formula & case & functional & remark & distance from Mo to its nearest atom [Å] \\
\hline
an extra Mo atom in phosphosilicate glass with one P to eight Si & charge 0, mean over cells' lowest sites & r²SCAN & this method missed its lab check; the glass is a bond-switching model & 1.74 \\